binary-encounter-Bethe (BEB) theory on Hartree-Fock orbitals with an ωB97M-V threshold predicts that gaseous GeCl2(CO) (name: carbonyldichlorogermanium) (remark: not checked against measurements) has a total electron-impact ionization cross section at 100 eV of 11.6 Å², a total electron-impact ionization cross section at 200 eV of 9.05 Å², a total electron-impact ionization cross section at 500 eV of 5.25 Å² and a total electron-impact ionization cross section at 1000 eV of 3.16 Å².